Q: What does r2SCAN on r2SCAN+rVV10 geometries give for a surface Hf atom (bonded to 5 O and H; 0.9 Å below the adsorbate-free surface's top heavy atom) beside reacted trisilylamine (split into H8NSi3 (on Hf and O) and H (on Hf)) on bare monoclinic-phase HfO2 (001) substrate (coverage 0.95 per nm²) (remark: the surface is metastable, as it has a lower form; other products may be lower)?
A: The net Bader charge of the hafnium atom in the ground state is 2.57 e and the final-state Bader charge of Hf, including the core-hole charge is 2.69 e.